First-principles data

Q: What does HISS give for the (100) surface of SrO2 (space group Immm) (18.9 Å film)?
A: The ionization potential is 4.85 eV.

Q: What does GGA-PBEsol give for neutral hydrogen in an interstitial position (H_i) in ordered Cd2Sn0.5Ge0.5O4 (space group C2/m) (28-atom cell, from the pure elements)?
A: The defect formation energy is -0.04 eV.

Q: What does r2SCAN+rVV10 give for an aluminum dopant on a zinc site (Al_Zn) (4-fold site) in CrZnSF5 (space group P1) (1 in 4)?
A: The substitution energy is -3.84 eV.

Task: estimate the PET-OMAD-S+D3(BJ) (machine-learned potential) result for a freestanding sheet of AsSeCl (space group P3m1) (1 layer).
Answer: energy of formation -0.31 eV per atom

Q: What does PET-OMat-S (machine-learned potential) give for In4AlGa3N2As6 (space group Cm)?
A: The bulk modulus is 65 GPa.

Task: estimate the PET-MAD-S 1.6 (machine-learned potential) result for Ta3W5 (110) (space group P4/mmm) (11.3 Å film).
Answer: surface energy 3.16 J/m²

Task: estimate the SevenNet-l3i5 (machine-learned potential) result for a tin dopant on a chromium site (Sn_Cr) (next to 4 Cr and 4 Ti) in TiCr2Mn (space group F-43m) (1 in 16).
Answer: substitution energy 0.32 eV

Task: estimate the TPSS result for a neutral missing cadmium atom (V_Cd) (site 4 of 5) in ordered Cd0.625Hg0.375Se0.75Te0.25 (space group P1) (32-atom cell).
Answer: computed widest gap near the Fermi level 0.253 eV and computed gap between filled and empty levels 0.000 eV